First-principles data

According to r2SCAN+U, Ca2HfVO6 in C2/m has an electron DOS effective mass of 2.6 m_e, a N_c at 300 K of 1.1e+20 cm^-3, an energy of the next same-spin conduction band above the lowest conduction band of 0.13 eV, an effective mass of holes of 10 m_e, a DOS effective mass m*_DOS (holes) of 19 m_e and a hole effective density of states (Nv) at 300 K of 2.1e+21 cm^-3.

At the r2SCAN level, SrGeN2 in Pbca shows an electron DOS effective mass of 0.31 m_e, a N_c at 300 K of 4.3e+18 cm^-3, an energy separation between the two lowest conduction bands of 0.49 eV, an effective mass of holes of 2.4 m_e, a DOS effective mass m*_DOS (holes) of 2.3 m_e and a hole effective density of states (Nv) at 300 K of 8.8e+19 cm^-3.

At the r2SCAN+rVV10 level, TlCs2Br3 in C2/m, no. 12 shows an electron DOS effective mass of 0.65 m_e, a N_c at 300 K of 1.3e+19 cm^-3, an energy separation between the two lowest conduction bands of 0.78 eV, an effective mass of holes of 5.6 m_e, a DOS effective mass m*_DOS (holes) of 8.4 m_e and a hole effective density of states (Nv) at 300 K of 6.1e+20 cm^-3.

According to r2SCAN+rVV10, Pu2TlNaCl8 in P2/m, no. 10 has an electron DOS effective mass of 21 m_e, a N_c at 300 K of 2.4e+21 cm^-3, an energy of the next same-spin conduction band above the lowest conduction band of 0.18 eV, a DOS effective mass m*_DOS (holes) of 33 m_e, a hole effective density of states (Nv) at 300 K of 4.7e+21 cm^-3 and an E(VB) − E(VB−1) in the spin channel of the valence-band maximum of 0.09 eV.

According to r2SCAN, CaAl2SiO6 in P21/c has an electron DOS effective mass of 0.46 m_e, a N_c at 300 K of 7.8e+18 cm^-3, an energy separation between the two lowest conduction bands of 1.56 eV, an effective mass of holes of 4.0 m_e, a DOS effective mass m*_DOS (holes) of 5.3 m_e and a hole effective density of states (Nv) at 300 K of 3.1e+20 cm^-3.

According to r2SCAN, LaAuO in P4/nmm has an electron DOS effective mass of 1.4 m_e, a N_c at 300 K of 4.4e+19 cm^-3, an energy separation between the two lowest conduction bands of 0.00 eV, an effective mass of holes of 0.64 m_e, a DOS effective mass m*_DOS (holes) of 1.3 m_e and a hole effective density of states (Nv) at 300 K of 3.8e+19 cm^-3.

According to r2SCAN, Cr4InNaS8 in F-43m, no. 216 has an electron DOS effective mass of 0.18 m_e, a N_c at 300 K of 1.9e+18 cm^-3, an energy of the next same-spin conduction band above the lowest conduction band of 0.80 eV, an exchange splitting between the conduction band minima of the two spin channels of 0.32 eV, an effective mass of holes of 3.6 m_e and a DOS effective mass m*_DOS (holes) of 9.6 m_e.

At the r2SCAN+rVV10 level, Sn2CaGeTe4 in P2/m, no. 10 shows an electron DOS effective mass of 0.61 m_e, a N_c at 300 K of 1.2e+19 cm^-3, an energy separation between the two lowest conduction bands of 0.00 eV, an effective mass of holes of 0.36 m_e, a DOS effective mass m*_DOS (holes) of 0.34 m_e and a hole effective density of states (Nv) at 300 K of 4.9e+18 cm^-3.

According to r2SCAN+rVV10, ThAg2Na2Se4 in C2/m, no. 12 has an electron DOS effective mass of 0.43 m_e, a N_c at 300 K of 7.1e+18 cm^-3, an energy separation between the two lowest conduction bands of 0.24 eV, an effective mass of holes of 0.72 m_e, a DOS effective mass m*_DOS (holes) of 1.2 m_e and a hole effective density of states (Nv) at 300 K of 3.4e+19 cm^-3.

At the r2SCAN level, Am2GaSbO7 in Imma, no. 74 shows an electron DOS effective mass of 2.9 m_e, a N_c at 300 K of 1.3e+20 cm^-3, an energy of the next same-spin conduction band above the lowest conduction band of 0.14 eV, an exchange splitting between the conduction band minima of the two spin channels of 0.76 eV, an effective mass of holes of 3.6 m_e and a DOS effective mass m*_DOS (holes) of 4.1 m_e.

At the r2SCAN+U level, LiAg2MnCl6 in P1 shows an electron DOS effective mass of 6.0 m_e, a N_c at 300 K of 3.7e+20 cm^-3, an energy of the next same-spin conduction band above the lowest conduction band of 3.83 eV, an exchange splitting between the conduction band minima of the two spin channels of 3.56 eV, an effective mass of holes of 4.4 m_e and a DOS effective mass m*_DOS (holes) of 6.1 m_e.

According to r2SCAN, GaSr2NaP3 in C2/m, no. 12 has an electron DOS effective mass of 1.1 m_e, a N_c at 300 K of 2.7e+19 cm^-3, an energy separation between the two lowest conduction bands of 0.68 eV, an effective mass of holes of 0.53 m_e, a DOS effective mass m*_DOS (holes) of 1.0 m_e and a hole effective density of states (Nv) at 300 K of 2.6e+19 cm^-3.